## TiBr adsorbed at the Al-terminated γ-TiAl(110) surface
RPBE//rev-vdW-DF2 results
remark: the same calculation in rev-vdW-DF2 missed its lab check
ΔEf (vs. Ti(s), HBr(g), H2(g)): -1.58 eV

## Ca2GePt2 (C2/c, no. 15), structure optimized with r2SCAN, axes chosen so that a > c > b
HSE06 + Boltzmann transport with a constant relaxation time results
remark: the same calculation in r2SCAN missed its lab check on Hall coefficients for a constant mean free path; the mean Hall coefficient's sign depends on the scattering that is assumed; so anisotropic that a polycrystal's value can lie far from the mean
ordinary RH at 295 K (low-field limit, directional average, negative if electron-like): -0.267 ×10⁻¹⁰ m³/C

## solid Ni(C4H10O2PS2)2 (C4H10O2PS2 has SMILES CCOP(=S)([S-])OCC), molecular solid, P21/c, 2 f.u. per primitive cell
r2SCAN-D4//rev-vdW-DF2 results
remark: the same calculation in rev-vdW-DF2 missed its lab check on differences between like compounds; melting and decomposition are ignored; this method overstates metal-organics' vapor pressures, on average over tenfold; a very soft mode may overstate the entropy and pressure
log10 of the vapor pressure in Pa at 25 °C: -4.9
log10 of the vapor pressure in Pa at 125 °C: 1.4
log10 of the vapor pressure in Pa at 175 °C: 3.5
log10 of the vapor pressure in Pa at 225 °C: 5.1
sublimation temperature at 1 Torr vapor pressure: 415 K

## the gas-phase dissociative ionization e⁻ + CHBrI2 → CHBrI + I⁺ + 2 e⁻
ωB97M-V//ωB97X-D3(BJ) results
thermodynamic threshold (T = 0 K): 12.18 eV